DFT results

1. TiPt3Si3Ge (space group Pm): PBE formation energy per atom -0.58 eV/atom
2. SnAgIn2 (space group P4/mmm, tetragonal): PBE formation energy per atom 0.02 eV/atom
3. CoFe (space group P21/m): LDA (remark: doubtful: it includes the strain energy of another functional's geometry) formation energy per atom 0.08 eV/atom
4. SnGe4 (space group R3m, rhombohedral): MACE-MPA-0 (machine-learned potential) formation energy per atom 0.04 eV/atom
5. Dy6Ni2Sn (space group Immm): PBE formation energy per atom -0.41 eV/atom
6. ZnCdSeTe (space group R3m, rhombohedral): PBEsol formation energy per atom -0.49 eV/atom
7. PbSrHf2O6 (space group Pmm2): r2SCAN formation energy per atom -3.19 eV/atom
8. Ga5InAs3Sb3 (space group Cm, monoclinic): PBEsol formation energy per atom -0.16 eV/atom